AuMg2Sr (space group Cmcm), La on the Sr site, 1 in every 8 substituted; r2SCAN; DOS near E_F (about ±0.4 eV) 0.524 states/eV per atom
Sn4CuAu3 (space group P-3m1), neutral Au vacancy (site 4 of 4), 48-site supercell; r2SCAN+SOC; DOS near E_F (about ±0.4 eV) 0.349 states/eV per atom
Pt8La2P (space group Cm), neutral Pt vacancy (site 5 of 5), 33-site supercell; SCAN+rVV10; DOS near E_F (about ±0.4 eV) 0.440 states/eV per atom
Y2Co2Zn (space group Immm), Cu substituting for Co, 1 in 12; r2SCAN (remark: doubtful); DOS near E_F (about ±0.4 eV) 0.765 states/eV per atom; spin polarisation in the vicinity of the Fermi level -21.75 %; total magnetization of the cell 4.383 μ_B; maximum local spin moment 1.067 μ_B